First-principles data

| crystal | space group | system | theory | result |
|---|---|---|---|---|
| monoclinic As2MgPd7Sb2 | C2/m | - | v2-sregTM | mean density of states in a window of roughly ±0.4 eV centred on E_F 0.438 states/eV per atom |
| Pt2PdAu9 | P4/mmm | neutral Pt vacancy, 24-atom cell | HSE | mean density of states in a window of roughly ±0.4 eV centred on E_F 0.260 states/eV per atom |
| tetragonal AgIn4Ni | P4/mmm | - | r2SCAN+rVV10 | mean density of states in a window of roughly ±0.4 eV centred on E_F 0.378 states/eV per atom |
| monoclinic Al3W | C2/m | neutral point defect H_i, 32 atoms/cell | HSE03 | mean density of states in a window of roughly ±0.4 eV centred on E_F 0.158 states/eV per atom |
| Ta2CoSi2 | C2/m | - | r²SCAN | mean density of states in a window of roughly ±0.4 eV centred on E_F 0.479 states/eV per atom |
| tetragonal Pd6PtRh | P4/mmm | neutral point defect v_Pd (next to 8 Pd and 4 Pt), 32 atoms/cell | r2SCAN+rVV10 | mean density of states in a window of roughly ±0.4 eV centred on E_F 1.580 states/eV per atom |
| tetragonal Al5Ni | I4/mcm | neutral point defect Al_Ni, 48 atoms/cell | TPSS | mean density of states in a window of roughly ±0.4 eV centred on E_F 0.300 states/eV per atom |
| tetragonal Au8ScTa | P4/m | - | AM05 | mean density of states in a window of roughly ±0.4 eV centred on E_F 0.378 states/eV per atom |
| hexagonal Al3Hf2Pd | P63/mmc | neutral point defect v_Hf, 36 atoms/cell | GGA-PBEsol | mean density of states in a window of roughly ±0.4 eV centred on E_F 0.737 states/eV per atom |
| LaPt3Al2 | P6/mmm | Pb substituting for Al, 1 in 12 | BEEF-vdW | mean density of states in a window of roughly ±0.4 eV centred on E_F 0.422 states/eV per atom |
| Hf4FeGa | P4/mcc | Pb substituting for Ga, 1 in 4 | r²SCAN | mean density of states in a window of roughly ±0.4 eV centred on E_F 0.936 states/eV per atom |
| trigonal Cr2O6Y | P-31m | point defect Ti_Cr, 1/6 substitution | SCAN+rVV10 | mean density of states in a window of roughly ±0.4 eV centred on E_F 0.325 states/eV per atom; spin polarization near the Fermi level 100 %; total spin moment m_s of the cell 7 μB; largest atomic spin magnetic moment 1.732 μB |
| trigonal BiPd2Te3 | P-3m1 | point defect P_Te, 1/18 substitution | GGA-PBEsol | mean density of states in a window of roughly ±0.4 eV centred on E_F 0.470 states/eV per atom |
| delta-AuSn | P63/mmc | - | GAM | mean density of states in a window of roughly ±0.4 eV centred on E_F 0.394 states/eV per atom |
| monoclinic PSiTe2Y4 | P2/m | point defect Sn_Si, 1/4 substitution | BEEF-vdW | mean density of states in a window of roughly ±0.4 eV centred on E_F 0.299 states/eV per atom |
| monoclinic Cu2Te | C2/m | neutral point defect Te_i, 24 atoms/cell | r2SCAN+D3(BJ) | mean density of states in a window of roughly ±0.4 eV centred on E_F 0.277 states/eV per atom |